First-principles data

[PBEsol on rescaled r²SCAN geometries] AlNi (Pm3̄m), freestanding NW (wire axis ∥ [110], D = 0.61 nm), 10 atoms per repeat, as Al5Ni5 (remark: functionals differ widely on its moments; its moments gain little, and may vanish with more k-points): density of states at the Fermi level = 0.951 states/(eV atom)
[DD-PBE0 on HSE06 geometries] diamond cubic Si (Fd-3m), Al on Si's site next to a vacancy of Si, charge -1, spin 1, about D3d symmetry (remark: such values missed their lab check; the ground state is unsure; not corrected for spin contamination): axial ZFS D_SS from the spin-spin interaction alone = 167 MHz, absolute value of the rhombic ZFS parameter E (spin-spin part) = 0.00 MHz